Calculated properties

| compound | functional | remark | Φ_Bn [eV] | Φ_Bp [eV] |
|---|---|---|---|---|
| rhombohedral Ga2O3(01-12) covered by A15 Nb3Te(110) | r2SCAN+rVV10 with HSE06 band edges | this method failed a lab check: a barrier's change between two metals on one substrate | 1.12 | 3.51 |
| YSi on Ge(001) | r2SCAN with HSE06 band edges | - | 0.240 | 0.412 |
| B3 BeTe(110) covered by rhombohedral NiS(02-21) | r2SCAN+rVV10 with HSE06 band edges | this method failed a lab check: a barrier's change between two metals on one substrate | 1.90 | 0.482 |
| tetragonal CdGeAs2(100) covered by cubic LaZn(100) | r2SCAN+rVV10 with HSE06 band edges | this method failed a lab check: a barrier's change between two metals on one substrate | -0.206 | 0.660 |
| 1L SnSe/Sb(01-12) | r2SCAN+rVV10 with HSE06 band edges | this method failed a lab check: a barrier's change between two contacts, against spectra | 0.849 | 0.696 |
| cubic BAs(110) covered by tetragonal TaO2(100) | r2SCAN+rVV10 with HSE06 band edges | this method failed a lab check: a barrier's change between two metals on one substrate | 1.11 | 0.649 |
| SnSe(111) (Cmcm) covered by ζ-Fe2N-type V2C(110) | r2SCAN+rVV10 with HSE06 band edges | this method failed a lab check: a barrier's change between two metals on one substrate | 0.0209 | 0.469 |
| tetragonal SnO2(110) covered by cubic LaSb(100) | r2SCAN+rVV10 with HSE06 band edges | this method failed a lab check: a barrier's change between two metals on one substrate | -0.210 | 3.06 |